DFT results

With PBE, we obtain for VNb₅Ta₂N₈ (space group P3m1) a formation energy of -0.76 eV per atom.

With PBEsol, we obtain for Nb2TaCN2 (space group I4mm) a formation energy of -1.01 eV per atom.